Simulation summary

With HSE06 on r2SCAN geometries, we obtain for an O atom (bonded to 1 In and 2 Zn; 2.77 Å from the defect) at interstitial H (charge -1; as H on metal; nearest metals Zn at 1.8 Å, Zn at 2.0 Å, Ga at 2.0 Å, Ga at 2.8 Å and Zn at 3.1 Å) in amorphous InGaZnO4 (cooled at 3 K/ps) (remark: such values missed their lab check; a learned potential made the glass; usually not the lowest form at this charge) a ¹⁷O quadrupolar coupling constant C_Q of 1.33 MHz.